Calculated properties

amorphous phase of In-Ga-Zn-O with 5:1:3 cation stoichiometry, O atom (bonded to 3 In and 1 Zn; 2.94 Å from the defect) at an O vacancy (charge +2; the missing O was bonded to 3 In and 1 Zn; nearest metals Zn at 2.2 Å, In at 2.4 Å, In at 2.5 Å, In at 2.6 Å and In at 3.0 Å) | LAK on r2SCAN geometries (remark: such values missed their lab check; a learned potential made the glass; the sign means little, as η is near 1) | ¹⁷O QCC (C_Q): -1.62 MHz
interstitial Hf in amorphous Ru72B28, atom relaxed after insertion at the largest voids, unweighted mean over sites | DFT-r2SCAN (remark: a learned potential made the glass) | Bader charge of Hf at the transition state of the easiest hop: 1.69 e | VB(Hf) at the TS of the lowest-Ea hop: 11.9 Å3 | μ(Hf) at the saddle point, lowest-barrier hop: 0 μB | nearest-neighbor distance of Hf at the saddle point of the lowest-barrier hop: 2.49 angstrom
MgZnSe2 in P-4m2, Ni on Zn's site, an ordered alloy | r2SCAN+rVV10 | Bader charge of the Ni atom in charge state +1: 0.74 e | Bader charge of the Ni atom in charge state 0: 0.75 e | Bader charge of the Ni atom in charge state -1: 0.45 e
polar Pca2₁ phase of HfO2 with 6.25 cat.% Sn, in-plane cell vectors of the polar phase's (001) plane scaled by -2% biaxial strain, own orientation of lowest energy, one special quasi-random Hf30Sn2O64 cell | r2SCAN+rVV10 | average effective coordination number of Sn: 6.5 | mean bond distance of Sn to its bonded neighbours: 2.113 angstrom | average effective coordination number of Hf: 6.8 | mean bond distance of Hf to its bonded neighbours: 2.130 angstrom | average effective coordination number of O: 3.4 | mean bond distance of O to its bonded neighbours: 2.128 angstrom
zinc blende boron nitride, H-on-N substitution, neutral charge state, relaxed off-site H configuration | PBEsol (partly with r2SCAN force constants) + T-matrix and Boltzmann transport (remark: the same calculation in r2SCAN missed its lab check; from a small supercell, whose images affect the defect strongly; rough, as a distortion around the defect is nearly unstable) | κph (T = 300 K, n_def = 1 × 10¹⁷ cm⁻³): 863 W/m·K | lattice thermal conductivity at room temperature for a defect concentration of 1 × 10¹⁸ cm⁻³: 820 W/m·K | lattice heat conductivity for 1 × 10¹⁹ defects per cubic centimeter at room temperature: 617 W/m·K | phononic thermal conductivity at room temperature with 1 × 10²⁰ defects per cubic centimeter: 273 W/m·K | lattice thermal conductivity at room temperature for a defect concentration of 1 × 10²¹ cm⁻³: 82.3 W/m·K
amorphous In-Ga-Zn oxide (In:Ga:Zn = 3:1:2), O atom (bonded to 2 In and 1 Ga; 3.01 Å from the defect) at an O vacancy holding two H (charge 0; as two H on metals; the missing O was bonded to 1 In and 2 Zn; nearest metals Zn at 2.0 Å, In at 2.0 Å, Zn at 2.3 Å, In at 3.2 Å and Ga at 3.5 Å) | HSE06 on r2SCAN geometries (remark: such values missed their lab check; a learned potential made the glass) | ¹⁷O QCC (C_Q): 4.92 MHz
wurtzite gallium nitride, F interstitial paired with a Cd-on-Ga substitution, charge -1, C1 but nearly Cs symmetry, local vibrational mode: the 2nd highest of 8, mostly of atoms other than the defect's F | DFT-r2SCAN | harmonic wavenumber shift Δν for ¹⁵N-for-¹⁴N substitution at one nitrogen atom 2.33 Å from the defect's fluorine: -19.2 cm-1
Y-doped polar orthorhombic HfO2 (Pca2₁) with Y on 12.5% of cation sites and charge-compensating vacancies on 3.12% of O sites, in-plane cell vectors of the polar phase's (001) plane scaled by 0% biaxial strain, own orientation of lowest energy, one special quasi-random Hf28Y4O62 cell | DFT (LDA) (remark: not checked against measurements) | minimum pseudocubic lattice parameter: 5.016 angstrom | bpc (apc ≤ bpc ≤ cpc): 5.062 angstrom | largest pseudocubic lattice parameter: 5.188 angstrom
amorphous In-Ga oxide (In:Ga = 1:5), In atom (bonded to 6 O at 2.08 to 2.28 Å), defect-free, quenched sample 7 | DFT-r2SCAN (remark: such values missed their lab check, which had only other elements; a learned potential made the glass) | ¹¹⁵In quadrupolar coupling constant C_Q: 103 MHz | quadrupolar asymmetry: 0.51
gaseous InCl2(OEt), name: dichloro(ethoxo)indium | binary-encounter-Bethe (BEB) theory on G0W0 levels//ωB97X-D3(BJ) (remark: this method missed its lab check) | maximum total electron-impact ionization cross section: 18.0 Å²
Ga diffusion within the Σ5 symmetric tilt grain boundary with (210) boundary plane and [001] tilt axis in fcc Cu | DFT-PBEsol (remark: the same calculation in r2SCAN missed its lab check) | energy barrier for migration along [001] of the pair formed by Ga on a Cu site and a Cu vacancy: 0.53 eV | energy barrier for migration along [1-20] of the pair formed by Ga on a Cu site and a Cu vacancy: 0.53 eV | barrier to gallium migration by an interstitial or interstitialcy mechanism along [001]: 0.65 eV
OH-covered 4H-SiC (0001) face (one OH per topmost silicon atom), C atom (bonded to 3 H and Al; one of 3 alike) of intact adsorbed AlMe3, 1.02 nm⁻² coverage | PBEsol ΔSCF on r2SCAN+rVV10 geometries (remark: not checked against measurements; an idealized termination) | shift in C 1s binding energy from that of C bonded to 3 H and Al in gaseous trimethylaluminum (TMA): -1.85 eV
zb-AlN with 12.5% of the cations replaced by Mg and 4.17% of the N sites left vacant for charge compensation, no applied stress, one SQS realization with cell contents Al42Mg6N46 | DFT-r2SCAN (remark: not checked against measurements) | cell length a: 4.427 angstrom
tantalum (Ta) in Im-3m, B interstitial, lowest-energy site, B coordinated by 6 Ta | DFT-r2SCAN | shortest B-Ta interatomic distance: 2.10 angstrom | separation of the boron atom from the closest ideal B-neighboring tantalum lattice site: 1.65 angstrom
amorphous phase of In-Ga-Zn-O with 3:2:1 cation stoichiometry, Ga atom (bonded to 4 O; to 5 O without the defect; 3.38 Å from the defect) at an O vacancy holding one H (charge -1; as H on metal; the missing O was bonded to 1 In, 1 Ga and 1 Zn; nearest metals Zn at 1.9 Å, Ga at 1.9 Å, In at 2.2 Å, Ga at 3.2 Å and In at 3.7 Å) | DFT-r2SCAN (remark: not checked against measurements; a learned potential made the glass; metals trap two of the electrons, and in HSE06 such forms are almost never as stable as charge +1; without the cell's charged background, about 0.2 eV higher per unit of positive charge; with the core hole its sign may differ) | initial-state Ga 1s core-level binding energy shift relative to the Ga average in the defect-free film: 0.10 eV | initial-state ΔBE(Ga 1s) vs. the same atom without the defect: 0.03 eV
Zr adatom on free-standing 1H-MoSe2 monolayer with a MoSe_3 vacancy cut from the upper face, one Mo removed with three of its Se neighbours | rev-vdW-DF2 on r2SCAN+rVV10 geometries (remark: not checked against measurements; leaving the opening costs more) | through-layer migration barrier for an atom landing on the upper face, relative to its landing site: 1.28 eV | through-layer migration barrier for an atom landing on the lower face, relative to its landing site: 1.28 eV
monoclinic hafnium oxide, Nb-on-Hf substitution paired with an In-on-Hf substitution, charge -1, spin 1/2, about C1 symmetry, nucleus: Hf with 7 O at 2.04 to 2.24 Å, 4.05 Å from the atom with the most spin | PBEsol on HSE06 geometries (remark: hardly checked against measurements for such a metal; the isotropic part lacks core polarization) | isotropic component of the ¹⁷⁷Hf hyperfine tensor: 5.93 MHz | ¹⁷⁷Hf anisotropic hyperfine parameter b (A∥ = a + 2b): 0.61 MHz
amorphous phase of In-Ga-Zn-O with 1:1:4 cation stoichiometry, Ga atom (bonded to 4 O; 3.32 Å from the defect) at an O vacancy with one H 2.1 Å away (charge -1; as H on metal; the missing O was bonded to 1 Ga and 2 Zn; the metals nearest to the vacant site are Ga at 1.5 Å, Zn at 1.6 Å, Zn at 1.9 Å, Ga at 3.3 Å and Zn at 3.4 Å) | DFT-r2SCAN (remark: not checked against measurements; a learned potential made the glass; it may ionize in a larger cell; metals trap two of the electrons, and in HSE06 such forms are almost never as stable as charge +1; without the cell's charged background, about 0.2 eV higher per unit of positive charge; with the core hole its sign may differ) | initial-state Ga 1s core-level binding energy shift relative to the Ga average in the defect-free film: -0.10 eV | initial-state ΔBE(Ga 1s) vs. the same atom without the defect: -0.04 eV
wurtzite ZnO in P63mc, S on O's site, charge +1, spin 1/2, about C1 symmetry, nucleus: Zn with 3 O at 1.95 to 1.96 Å and 1 S at 2.26 Å, 2.26 Å from the atom with the most spin | DD-PBE0 on HSE06 geometries (remark: this charge is never the stable one; not fully relaxed; probably depends on the cell's size; sensitive to the k-mesh; the isotropic part lacks core polarization) | isotropic hyperfine coupling constant of ⁶⁷Zn: -9.92 MHz | b(⁶⁷Zn) (hyperfine convention A∥ = a + 2b): -1.14 MHz
ordered Hf0.5Zr0.5O2 in P-1, Mn interstitial, ordered alloy | r2SCAN with HSE06 band edges (remark: a lower state may be missing; less sure for a partly filled d or f shell; a charge may not be stable; the host's gap may be too narrow) | E(1+/0) - E_VBM: 4.45 eV | E_CBM - E(1+/0): 0.92 eV | E(0/1-) - E_VBM: 4.63 eV | E_CBM - E(0/1-): 0.75 eV
the reaction Cu(P(CH3)3)(Cp)* → Cu(P(CH3)3)* + (Cp)* on Al-terminated θ-CuAl2(001) precovered with 15.9 Al per nm², 1.83 nm² cell | harmonic transition-state theory on optB88-vdW//rev-vdW-DF2 (remark: the same calculation in rev-vdW-DF2 missed its lab check on clean surfaces' barriers; an adsorbed state may be short-lived; the saddle has no imaginary mode on a rigid slab; the saddle is mainly another motion than the bond's breaking; may be too fast, as any rise to the separated fragments isn't counted) | log10 k_fwd (s⁻¹) at 200 °C: 10.4 | log10 k_fwd (s⁻¹) at 300 °C: 10.8 | log10 k_fwd (s⁻¹) at 400 °C: 11.0
amorphous In-Ga-Zn oxide (In:Ga:Zn = 1:2:1), Ga atom (neighbours O at 1.80, 1.85 and 1.86 Å; H at 1.58 Å; nearest metal Zn at 2.98 Å; 1.58 Å from the defect) at an O vacancy with one H 2.4 Å away (charge -1; as H on metal; the missing O was bonded to 3 Ga; the metals nearest to the vacant site are Ga at 1.4 Å, Zn at 2.0 Å, Ga at 2.3 Å, Zn at 3.0 Å and Ga at 3.2 Å) | LAK on r2SCAN geometries (remark: such values missed their lab check; a learned potential made the glass; metals trap two of the electrons, and in HSE06 such forms are almost never as stable as charge +1) | ⁷¹Ga quadrupolar coupling constant C_Q: 9.7 MHz | quadrupolar asymmetry: 0.69
Sb adatom at a close-packed Pt(100) step | transition-state theory on r2SCAN+rVV10 (remark: this method missed its lab check on barriers; the program warned about an electronic state; the prefactor is assumed, and may be tenfold off) | interlayer mass-transport rate per path, exchange mechanism, downward, at 25 °C: 1.4e-11 s⁻¹ | interlayer mass-transport rate per path, exchange mechanism, downward, at 100 °C: 6.5e-07 s⁻¹ | interlayer mass-transport rate per path, exchange mechanism, downward, at 250 °C: 0.14 s⁻¹ | interlayer mass-transport rate per path, exchange mechanism, downward, at 400 °C: 130 s⁻¹
initially clean MgO(100) in which O is replaced by 2 F, 5.7 per square nanometre, recoil ejection of Mg from the surface, θ = 0° kick along the outward normal to Mg, 13.44 eV, anchored by 1 Mg-O and 4 Mg-F bonds, 0.16 Å below the highest atom, 1.41 nm² cell, 0 K, single trajectory | r2SCAN molecular dynamics | atomic-sphere magnetic moment of the Mg at t = 5.29 fs: 0.00 μB | atomic-sphere magnetic moment of the Mg at t = 10.91 fs: 0.00 μB | atomic-sphere magnetic moment of the Mg at t = 16.14 fs: 0.06 μB | atomic-sphere magnetic moment of the Mg at t = 23.41 fs: 0.12 μB | atomic-sphere magnetic moment of the Mg at t = 32.16 fs: 0.19 μB | atomic-sphere magnetic moment of the Mg at t = 40.87 fs: 0.22 μB